Crystal & System & Method & Remark & Favoured charge state with the Fermi energy at the 4H-SiC VBM [e] & Stable defect charge in the n-type limit (EF = E_CBM) of 4H-SiC [e] \\
\hline
a Si vacancy near the interface of Al2O3 on 4H-SiC(0001) & 4.0 Å into the 4H-SiC from interface 2, the C face, (000-1), of 4H-SiC against Al2O3, at a site bonded to 4 C & DFT-r2SCAN & one site in one model; shallow levels aren't counted; the defect moves or rebonds away from this site; includes a wider rearrangement of the stack; involves a charge that breaks a bond of the interface's own & 2 & -3 \\
O vacancy with added H near the interface of SiO2 on the polar faces of 4H-SiC & 0.7 Å into the amorphous SiO2 from interface 2, the C face (000-1) of 4H-SiC against SiO2 & TASK & one site in one model; shallow levels aren't counted & 1 & -1 \\